Relaxed structures from a DFT study of these cases:
- an N vacancy with added H near the interface of Si3N4 on the polar faces of GaN
- an N vacancy near the interface of Si3N4 on the polar faces of GaN

They can include metastable forms and reference structures, such as a clean host or a free molecule. Learned potentials proposed many of the starting structures, and made any amorphous part.

A periodic cell (Ga75H22N145Si50, charge +1, net moment 1 μB), relaxed in HSE06:
292
Lattice="11.4786 0 0 -0.4415 11.4701 0 -0.2932 -0.2245 23.9293" pbc="T T T"
H 7.249 10.301 0.022
N 10.161 1.231 0.446
N 0.029 6.63 0.537
N 9.184 4.406 0.682
N 6.995 1.965 0.821
N 3.841 2.714 0.838
N 0.763 3.566 0.834
N 6.132 4.981 0.762
N 2.164 8.858 0.845
N 10.538 9.637 0.797
N 4.307 11.086 0.774
N 1.685 0.432 0.865
N 3.054 5.776 0.89
N 8.306 7.358 0.93
N 5.264 8.078 0.908
N 7.418 10.401 1.011
Ga 8.74 2.501 1.256
Ga 9.23 10.972 1.325
Ga 0.403 1.682 1.365
Ga 5.692 3.173 1.413
Ga 10.951 4.875 1.416
Ga 4.752 6.261 1.423
Ga 1.778 7.03 1.372
Ga 10.134 7.84 1.356
Ga 0.839 10.183 1.403
Ga 6.532 0.269 1.454
Ga 3.377 0.9 1.455
Ga 2.582 4.082 1.471
Ga 7.846 5.562 1.459
Ga 3.915 9.338 1.5
Ga 7 8.615 1.567
N 0.35 1.743 3.346
N 8.796 2.506 3.278
N 10.964 4.834 3.34
N 10.102 7.846 3.321
N 9.216 10.938 3.307
N 6.531 0.194 3.409
N 3.472 0.947 3.409
N 5.651 3.261 3.374
N 2.565 4 3.416
N 7.873 5.549 3.383
N 4.812 6.316 3.396
N 1.685 7.09 3.362
N 3.904 9.364 3.422
N 0.809 10.122 3.377
N 7.001 8.613 3.472
Ga 1.678 0.451 3.99
Ga 10.087 1.236 3.999
Ga 7.01 1.996 3.958
Ga 3.898 2.733 4.03
Ga 0.796 3.511 4.003
Ga 9.209 4.269 3.987
Ga 6.101 5.029 4.024
Ga 3.018 5.807 3.985
Ga -0.057 6.601 4.023
Ga 8.348 7.334 4.023
Ga 2.115 8.861 4.033
Ga 10.524 9.646 3.985
Ga 7.454 10.427 4.015
Ga 5.226 8.084 4.062
Ga 4.341 11.158 4.059
N 7.002 1.988 5.935
N 9.211 4.277 5.946
N 10.519 9.644 5.949
N 1.678 0.454 5.972
N 10.085 1.219 5.969
N 3.896 2.741 5.984
N 0.798 3.512 5.965
N 6.111 5.032 5.969
N 3.01 5.807 5.959
N -0.075 6.583 5.975
N 8.337 7.343 5.968
N 5.221 8.096 6
N 2.118 8.873 5.989
N 7.45 10.413 5.972
N 4.336 11.16 6.006
Ga 6.554 0.21 6.598
Ga 3.437 0.964 6.621
Ga 0.371 1.731 6.625
Ga 8.757 2.492 6.587
Ga 5.667 3.242 6.591
Ga 2.569 4.021 6.595
Ga 10.974 4.794 6.604
Ga 7.879 5.554 6.571
Ga 4.777 6.298 6.594
Ga 1.698 7.083 6.609
Ga 10.095 7.876 6.611
Ga 6.999 8.623 6.583
Ga 3.887 9.372 6.609
Ga 0.792 10.15 6.632
Ga 9.212 10.907 6.625
N 8.753 2.496 8.545
N 7.874 5.567 8.516
N 4.78 6.286 8.546
N 6.989 8.626 8.534
N 6.54 0.198 8.565
N 3.431 0.963 8.583
N 0.378 1.728 8.605
N 5.658 3.237 8.55
N 2.568 4.013 8.56
N 10.986 4.803 8.569
N 1.694 7.085 8.568
N 10.096 7.903 8.567
N 3.88 9.359 8.555
N 0.787 10.142 8.621
N 9.212 10.899 8.599
Ga 9.199 4.298 9.128
Ga 8.332 7.357 9.141
Ga 5.222 8.08 9.127
Ga 10.077 1.225 9.2
Ga 6.987 1.981 9.186
Ga 3.888 2.746 9.209
Ga 0.825 3.514 9.236
Ga 6.12 5.017 9.154
Ga 3.009 5.791 9.182
Ga -0.086 6.616 9.185
Ga 2.124 8.867 9.21
Ga 7.432 10.401 9.189
Ga 4.312 11.144 9.169
Ga 1.691 0.44 9.282
Ga 10.52 9.651 9.33
N 10.052 1.242 11.145
N 9.2 4.342 11.058
N 6.134 4.984 11.118
N 3.004 5.789 11.139
N -0.101 6.667 11.138
N 8.338 7.381 11.06
N 5.221 8.044 11.066
N 4.27 11.096 11.111
N 6.987 1.968 11.161
N 3.886 2.75 11.176
N 0.824 3.524 11.242
N 2.137 8.843 11.187
N 7.413 10.403 11.162
N 1.699 0.415 11.274
N 10.518 9.707 11.427
Ga 6.465 0.167 11.713
Ga 8.767 2.57 11.701
Ga 10.961 4.862 11.65
Ga 7.872 5.622 11.691
Ga 4.797 6.254 11.7
Ga 1.686 7.061 11.721
Ga 6.973 8.594 11.677
Ga 3.93 9.292 11.729
Ga 5.658 3.216 11.766
Ga 3.475 0.954 11.857
Ga 0.338 1.708 11.851
Ga 2.6 4.035 11.906
Ga 9.102 11.009 11.884
Ga 10.026 7.898 12.018
Ga 0.898 10.097 11.999
H 3.716 1.101 13.446
H 0.197 1.525 13.396
N 6.09 0.026 13.549
N 8.943 2.986 13.554
N 10.838 5.204 13.597
N 8.151 5.834 13.609
N 4.985 6.109 13.61
N 6.892 8.315 13.569
N 2.909 4.345 13.817
N 1.64 6.977 13.772
N 4.074 8.721 13.754
N 9.014 0.023 13.937
N 5.549 3.14 13.867
H 2.146 6.083 13.946
H -0.003 4.521 14.044
Si 8.345 7.507 14.029
N 1.477 9.681 13.979
H 6.52 3.39 14.087
Si 9.177 4.603 14.087
H 4.332 9.657 14.105
Si -0.148 6.842 14.232
Si 5.467 7.614 14.205
Si 4.546 4.648 14.367
H 0.454 2.641 14.458
Si 2.476 8.372 14.523
H 9.306 11.002 14.492
Si 5.591 1.345 14.586
Si 6.949 11.208 14.615
Si 8.831 1.742 14.712
N 0.556 3.38 15.157
N 7.249 1.401 15.275
Si 2.176 3.879 15.295
Si 0.887 10.554 15.265
N 1.536 0.765 15.485
N 9.221 4.342 15.746
N 8.543 7.951 15.741
N 10.673 10.629 15.681
N 3.374 2.723 15.828
N 4.658 0.455 15.902
N 10.103 1.832 15.9
N 5.727 7.647 15.909
N 6.591 10.191 15.911
N -0.36 6.802 15.978
N 4.699 4.824 16.09
Si 10.615 3.451 16.175
N 2.845 8.033 16.185
Si -0.095 0.793 16.268
Si 3.025 1.159 16.274
H 9.08 5.121 16.374
N 1.954 5.255 16.388
Si 7.075 8.614 16.398
Si 9.826 7.605 16.855
Si 4.421 7.928 16.928
N 1.3 10.005 16.899
Si 5.284 10.871 16.922
Si 4.529 3.331 16.983
H 6.418 2.056 17.064
Si 3.448 5.393 17.208
Si 0.497 5.744 17.152
Si -0.351 10.201 17.311
N 4.265 9.577 17.531
N 11.078 4.213 17.605
Si 2.532 9.159 17.616
N 5.682 2.347 17.711
H 6.819 6.045 17.814
N 2.58 1.359 17.911
N 10.309 8.912 17.925
N -0.131 0.32 17.992
N 9.404 6.442 18.035
N 4.078 6.691 18.103
N 7.119 8.77 18.119
N 6.853 0.124 18.166
N 3.487 3.995 18.189
H 2.047 0.615 18.335
N 0.612 6.752 18.567
H 8.724 2.148 18.739
Si 7.939 5.993 18.767
Si 2.677 2.721 18.941
Si 7.383 10.365 18.863
Si 10.07 3.889 19.049
N 9.665 2.21 19.111
Si 5.902 1.279 19.152
N 8.367 4.434 19.323
Si 10.569 6.517 19.343
N 2.122 8.839 19.334
Si 10.379 0.687 19.419
N 8.991 10.675 19.482
Si 10.112 9.293 19.63
Si 6.518 8.125 19.696
Si 4.288 6.274 19.829
N 4.988 -0.073 19.945
Si 1.605 7.261 19.936
N 1.311 3.027 19.969
N 3.841 2.28 20.099
N 10.941 4.987 20.057
N 5.431 4.899 20.168
N 7.509 6.854 20.218
N 2.569 5.859 20.26
N 9.898 7.765 20.294
N 4.911 7.925 20.253
N 6.653 9.75 20.295
N 6.415 2.484 20.352
Si 7.118 4.057 20.43
N 2.148 0.318 20.497
Si 1.131 4.656 20.611
N -0.019 9.887 20.57
Si 1.729 10.061 20.574
Si 3.784 0.723 20.798
Si 4.909 3.357 20.755
Si 4.795 9.738 20.792
N 11 0.93 21.135
Si 1.14 1.596 21.056
H -0.377 10.699 21.087
N 0.697 7.359 21.539
Si 8.698 7.361 21.455
H 0.152 8.218 21.49
N 3.152 9.886 21.659
Si 7.273 10.085 21.902
N 8.38 0.27 22.144
N 7.367 4.307 22.167
N 0.773 4.825 22.315
N 9.549 6.02 22.35
N 8.207 8.732 22.301
N 4.523 3.625 22.408
N 5.542 10.144 22.386
H 7.576 0.81 22.48
N 4.082 0.934 22.471
Si 9.813 1.252 22.509
N 1.682 2.299 22.538
N 10.125 3.027 22.521
H 5.486 6.112 22.56
Si -0.167 6.231 22.641
Si 8.972 4.392 22.837
Si 5.788 4.717 22.941
Si 3.433 2.4 23.047
Si 0.383 3.348 23.042
Si 4.065 10.824 22.953
H 10.18 9.398 23.708
H 7.963 7.288 23.85
H 5.01 7.905 23.82
H 1.925 8.637 23.755
